DFT results

1. SrGaAlSe4 in P4/nbm, (100) surface, 3.8 Å film: r²SCAN calculated smallest direct gap 2.890 eV
2. LiCdBO$_3$ (001) surface in P-1, d$_{slab}$ = 16.5 Å: HSE06 calculated smallest direct gap 4.507 eV
3. SnBiSbTe4 in P2/m, sheet, 1 layer: rev-vdW-DF2 calculated smallest direct gap 0.820 eV
4. Mo$_3$S$_2$SeTe$_3$ in Cm, free-standing 2D crystal, 2L: HSE06 calculated smallest direct gap 1.235 eV
5. CaSn$_2$Bi$_2$ (0001) surface in R-3m, d$_{slab}$ = 8.9 Å: HSE06 calculated smallest direct gap 0.491 eV
6. Te$_2$Se in R3m: HSEsol calculated smallest direct gap 0.942 eV, hole mass (harmonic mean over directions) 0.319 m_e
7. Rb$_2$HgGeSe$_4$ in I-4: N12-SX calculated smallest direct gap 1.910 eV
8. CsHgInCl$_6$ (11-20) surface in P312, d$_{slab}$ = 6.8 Å: HISS calculated smallest direct gap 5.390 eV